DFT results

Task: estimate the DD-RSH-CAM result for a C-for-S substitution (C_S) in zinc-blende ZnS (F-43m, #216) (remark: this charge state isn't settled).
Answer: shortest C–Zn separation, defect charge 0 2.06 Å, C dopant offset from the lattice site at q = 0 0.10 Å, shortest C–Zn separation, defect charge -1 2.00 Å, C dopant offset from the lattice site at q = -1 0.10 Å, shortest C–Zn separation, defect charge -2 1.94 Å and C dopant offset from the lattice site at q = -2 0.02 Å